Formula  Space group  System  Method  Theoretical band gap [eV]  experiment
thiourea (CH4N2S)  Pnma  -  HSE06+D3  4.58  -
Nb6MnMg  Pm-3, cubic  -1.6% [111] uniaxial strain  r2SCAN+SOC  0.00  -
SnO  Cmce, orthorhombic  -  B1WC  2.19  SnO (P4/nmm): band gap = 0.7 eV
MnCo4Pd4  I4/mmm, tetragonal  -  r2SCAN meta-GGA  0.00  -
Re4Fe2PdNi3  P4mm  -  PBEsol+DMFT  0.00  -
SnGa4O7  Pc, monoclinic  -  HSE06 hybrid DFT  3.45  -
Al7Sb5As2  R3m, rhombohedral  -1% biaxial strain parallel to (0001)  DFT (PBEsol)  0.52  -
Sr2LaNbO6  C2/m  -  DFT (PBEsol)  3.17  -
Sc4PdPt2Ga  R-3m  +1.5% uniaxial strain along [0001]  HISS  0.00  -
SnZnTe2  P63mc  -  GW (G0W0 from r2SCAN)  0.66  -
Ta2CoNiSi4  Pm, monoclinic  -  r2SCAN meta-GGA  0.00  -
C6H14P4O4Te2  P-1, triclinic  -2.4% biaxial strain parallel to (001)  optB88-vdW  0.54  -
NiAs-type ScTe  P63/mmc  -0.8% uniaxial strain along [11-20]  HSE06 hybrid DFT  0.00  -
Co2Al3  I4/mmm, tetragonal  under 1.5 GPa  DFT-LDA  0.00  -
Mn4Co8SnPb3  Pm-3m, cubic  -1.6% [001] uniaxial strain  DFT (PBEsol)  0.00  -
Co2NiPtAl4  Pmm2, orthorhombic  -  HSE06 hybrid DFT  0.00  -